First-principles data

- Mo4Nb3 in R3m, No. 160, neutral molybdenum-on-niobium antisite defect (site 3 of 3), Mo-rich case, periodic cell with 28 atoms: PBEsol formation energy E_f -0.16 eV
- TaNb7AsP7 in P2, neutral Nb vacancy (site 3 of 5), 32-atom cell, from the pure elements: rev-vdW-DF2 (remark: doubtful: it includes the strain energy of another functional's geometry) formation energy E_f 4.19 eV
- B8MgTa3 in P6/mmm, No. 191, neutral boron vacancy (site 2 of 2), supercell size: 48 atoms, reference: pure elements: r2SCAN+SOC formation energy E_f -0.03 eV
- Si5Sn in P3m1, No. 156, neutral hydrogen interstitial, Sn-rich case, periodic cell with 36 atoms: MACE-MPA-0 (machine-learned potential) formation energy E_f 0.83 eV
- Rb2Si2Se5 in C2/c, neutral Se vacancy (site 6 of 6), 36-atom cell, from the pure elements: PBEsol formation energy E_f 1.31 eV
- Br6CsIn2La in R3, No. 146, neutral cesium vacancy, supercell size: 40 atoms, reference: pure elements: HSE06 (remark: doubtful: it includes the strain energy of another functional's geometry) formation energy E_f 3.48 eV
- Sc4RuCu2Ga in R-3m, neutral Ga-on-Sc antisite (next to 4 Cu, 1 Ga, 3 Ru and 6 Sc), 32-atom cell, from the pure elements: SevenNet-0 (machine-learned potential) formation energy E_f 0.30 eV
- TiCu3S4 in P-43m, neutral Cu interstitial, 32-atom cell, from the pure elements: GAM (remark: doubtful: it includes the strain energy of another functional's geometry) formation energy E_f -0.13 eV
- Co3Cu3Al8 in P-1, neutral Cu vacancy (10-fold site), 28-atom cell, from the pure elements: r²SCAN formation energy E_f 1.14 eV
- CoIrSi4 in P4/mmm, neutral Si-on-Co antisite, 24-atom cell, from the pure elements: r²SCAN formation energy E_f 2.63 eV
- As4In7N2P in Imm2, No. 44, neutral phosphorus-on-indium antisite defect (site 5 of 7), supercell size: 28 atoms, reference: pure elements: BLYP (remark: doubtful: it includes the strain energy of another functional's geometry) formation energy E_f 0.21 eV
- ordered Cd0.875Zn0.125S0.875Te0.125 in R3m, No. 160, neutral cadmium vacancy (site 6 of 7), supercell size: 48 atoms, reference: pure elements: PBEsol+D3 (remark: doubtful: it includes the strain energy of another functional's geometry) formation energy E_f 3.96 eV
- ordered In0.1Al0.9Sb in P1, No. 1, neutral indium-on-aluminum antisite defect (site 4 of 9), supercell size: 40 atoms, reference: pure elements: r2SCAN+SOC (remark: doubtful: it includes the strain energy of another functional's geometry) formation energy E_f 0.10 eV
- Cd5ZnS2Te4 in Pm, neutral S vacancy (site 2 of 2), 24-atom cell, from the pure elements: MS1 (remark: doubtful: it includes the strain energy of another functional's geometry) formation energy E_f 2.63 eV
- CuMnSeTe in Cm, No. 8, neutral copper-on-manganese antisite defect, supercell size: 32 atoms, reference: pure elements: HSE06 (remark: doubtful: it includes the strain energy of another functional's geometry) formation energy E_f 1.49 eV
- Au3Ba2GeSn4 in P-4m2, No. 115, neutral tin vacancy (site 2 of 3), supercell size: 30 atoms, reference: pure elements: HSE06 (remark: doubtful: it includes the strain energy of another functional's geometry) formation energy E_f 0.94 eV
- CsF3Sr in P4/mbm, No. 127, neutral strontium-on-cesium antisite defect, supercell size: 40 atoms, reference: pure elements: PBEsol formation energy E_f 0.93 eV
- In4GaAl3Sb8 in R3m, neutral Ga-on-In antisite (site 1 of 2), 32-atom cell, from the pure elements: MACE-MPA-0 (machine-learned potential) formation energy E_f -0.09 eV
- In3S2Se2 in R3m, No. 160, neutral indium self-interstitial, supercell size: 28 atoms, reference: pure elements: r²SCAN formation energy E_f -0.21 eV
- Se5TeY5 in P-1, No. 2, neutral krypton interstitial, supercell size: 33 atoms, reference: pure elements: PET-MAD-S 1.6 (machine-learned potential) formation energy E_f 2.27 eV
- MoNbW6 in P4/mmm, No. 123, neutral molybdenum-on-tungsten antisite defect (site 3 of 3), supercell size: 32 atoms, reference: pure elements: HSE06 (remark: doubtful: it includes the strain energy of another functional's geometry) formation energy E_f -0.03 eV
- Sn4S3Se4Te in Pm, neutral Sn vacancy (next to 4 S and 2 Se), 24-atom cell, from the pure elements: PET-OMAD-S+D3(BJ) (machine-learned potential) formation energy E_f 4.31 eV
- MgPb3Sn2Se6 in P3m1, neutral Sn vacancy (site 1 of 2), 36-atom cell, from the pure elements: r²SCAN (remark: doubtful) formation energy E_f 0.93 eV
- Rh6SbSn in Fm-3m, No. 225, neutral tin vacancy, supercell size: 32 atoms, reference: pure elements: r²SCAN formation energy E_f 3.77 eV
- AlCuGa in P4/nmm, No. 129, neutral copper-on-aluminum antisite defect, supercell size: 24 atoms, reference: pure elements: PBEsol (remark: doubtful) formation energy E_f 0.80 eV
- Nb5Pt4Cu in P4/mmm, neutral Nb-on-Pt antisite (site 1 of 2), 40-atom cell, from the pure elements: r²SCAN (remark: doubtful) formation energy E_f 2.41 eV
- Cs2O3Zr in Cmcm, No. 63, neutral oxygen vacancy (3-fold site), supercell size: 36 atoms, reference: pure elements: r²SCAN formation energy E_f 5.97 eV
- Al3B2N5 in R3m, No. 160, neutral nitrogen vacancy (site 5 of 5), supercell size: 40 atoms, reference: pure elements: PBEsol formation energy E_f 5.04 eV
- Co2NiAl3 in P3m1, neutral Al vacancy (next to 6 Al, 3 Co and 3 Ni), 54-atom cell, from the pure elements: MACE-MPA-0 (machine-learned potential) formation energy E_f 1.80 eV
- Cr5N4NbTa2 in P4mm, No. 99, neutral nitrogen vacancy (next to 1 Cr, 4 Nb and 1 Ta), supercell size: 48 atoms, reference: pure elements: r²SCAN (remark: doubtful: it includes the strain energy of another functional's geometry) formation energy E_f 2.71 eV
- In5P2As3 in Cm, neutral P-on-In antisite (site 2 of 5), 30-atom cell, from the pure elements: MACE-MPA-0 (machine-learned potential) formation energy E_f 1.83 eV
- NiO4Te in Imma, No. 74, neutral lithium interstitial, supercell size: 24 atoms, reference: pure elements: PBEsol (remark: not the ground state) formation energy E_f -3.03 eV